r²SCAN predicts that tetragonal InTi₂W (P4/mmm, No. 123) has a surface energy γ of the lowest-energy face in its most stable termination of 1.16 J m-2 and a work function ϕ of the energetically favoured termination of the easiest-to-form crystal face of 3.92 eV. r2SCAN+rVV10 predicts that monoclinic AlLa₃Sn₃ (C2/m, No. 12) has a surface energy γ of the lowest-energy face in its most stable termination of 0.80 J m-2. r²SCAN predicts that Mg6Ir (Cmcm) has a surface energy γ of the lowest-energy face in its most stable termination of 0.85 J m-2 and a work function ϕ of the energetically favoured termination of the easiest-to-form crystal face of 3.59 eV. r²SCAN gives tetragonal Ir₈Mn (I4/mmm, No. 139) a surface energy γ of the lowest-energy face in its most stable termination of 2.39 J m-2 and a work function ϕ of the energetically favoured termination of the easiest-to-form crystal face of 5.35 eV. r²SCAN predicts that tetragonal Ca₅HgRh₂ (I4/mcm, No. 140) has a surface energy γ of the lowest-energy face in its most stable termination of 0.38 J m-2 and a work function ϕ of the energetically favoured termination of the easiest-to-form crystal face of 2.78 eV. r²SCAN predicts that SrRh2B2 (Fddd) has a surface energy γ of the lowest-energy face in its most stable termination of 1.06 J m-2 and a work function ϕ of the energetically favoured termination of the easiest-to-form crystal face of 2.36 eV. r2SCAN+rVV10 gives hexagonal BCaMgNi₃ (P6/mmm, No. 191) a surface energy γ of the lowest-energy face in its most stable termination of 0.97 J m-2 and a work function ϕ of the energetically favoured termination of the easiest-to-form crystal face of 3.39 eV. r²SCAN predicts that tetragonal GaMn₃Pd₁₂ (P4/mmm, No. 123) has a surface energy γ of the lowest-energy face in its most stable termination of 1.43 J m-2 and a work function ϕ of the energetically favoured termination of the easiest-to-form crystal face of 4.66 eV. r²SCAN gives rhombohedral C₃NTi₄ (R3̄m, No. 166) a surface energy γ of the lowest-energy face in its most stable termination of 1.65 J m-2 and a work function ϕ of the energetically favoured termination of the easiest-to-form crystal face of 3.88 eV. r²SCAN predicts that Zr2MoIn (P4/mmm) has a surface energy γ of the lowest-energy face in its most stable termination of 1.28 J m-2. r²SCAN gives Y5Co2Au (I4/mcm) a surface energy γ of the lowest-energy face in its most stable termination of 0.88 J m-2 and a work function ϕ of the energetically favoured termination of the easiest-to-form crystal face of 2.97 eV. r²SCAN predicts that Li3Cu6Al (P21/m) has a surface energy γ of the lowest-energy face in its most stable termination of 0.62 J m-2 and a work function ϕ of the energetically favoured termination of the easiest-to-form crystal face of 2.67 eV. r²SCAN predicts that rhombohedral N₃Y₂Zr₂ (R3̄m, No. 166) has a surface energy γ of the lowest-energy face in its most stable termination of 1.19 J m-2. r2SCAN+rVV10 gives orthorhombic Cu₂Ge₃Y₂ (Cmcm, No. 63) a surface energy γ of the lowest-energy face in its most stable termination of 0.81 J m-2 and a work function ϕ of the energetically favoured termination of the easiest-to-form crystal face of 4.22 eV. r2SCAN+rVV10 gives antiperovskite InLa₃O a surface energy γ of the lowest-energy face in its most stable termination of 0.95 J m-2 and a work function ϕ of the energetically favoured termination of the easiest-to-form crystal face of 2.72 eV. r²SCAN gives hexagonal CTi₂Tl (P6₃/mmc, No. 194) a surface energy γ of the lowest-energy face in its most stable termination of 1.22 J m-2 and a work function ϕ of the energetically favoured termination of the easiest-to-form crystal face of 4.30 eV. r²SCAN predicts that orthorhombic GeNiSc (Pnma, No. 62) has a surface energy γ of the lowest-energy face in its most stable termination of 1.42 J m-2. r²SCAN predicts that Sc3As2 (Pnma) has a surface energy γ of the lowest-energy face in its most stable termination of 1.10 J m-2 and a work function ϕ of the energetically favoured termination of the easiest-to-form crystal face of 3.07 eV. r²SCAN gives rhombohedral NOTi₃ (R3c, No. 161) a surface energy γ of the lowest-energy face in its most stable termination of 1.90 J m-2. r²SCAN predicts that Sc5HfN4 (C2/m) has a surface energy γ of the lowest-energy face in its most stable termination of 1.21 J m-2 and a work function ϕ of the energetically favoured termination of the easiest-to-form crystal face of 2.59 eV. r²SCAN gives monoclinic BN₂Zr₄ (C2/m, No. 12) a surface energy γ of the lowest-energy face in its most stable termination of 1.88 J m-2 and a work function ϕ of the energetically favoured termination of the easiest-to-form crystal face of 3.34 eV. r²SCAN predicts that tetragonal SnYZr (P4/nmm, No. 129) has a surface energy γ of the lowest-energy face in its most stable termination of 0.74 J m-2 and a work function ϕ of the energetically favoured termination of the easiest-to-form crystal face of 2.98 eV. r²SCAN gives orthorhombic Ge₃Sb₃Sc₁₀ (Amm2, No. 38) a surface energy γ of the lowest-energy face in its most stable termination of 0.72 J m-2 and a work function ϕ of the energetically favoured termination of the easiest-to-form crystal face of 3.88 eV. r2SCAN+rVV10 predicts that rhombohedral Sb₈Te₃ (R3̄m, No. 166) has a surface energy γ of the lowest-energy face in its most stable termination of 0.15 J m-2 and a work function ϕ of the energetically favoured termination of the easiest-to-form crystal face of 4.49 eV.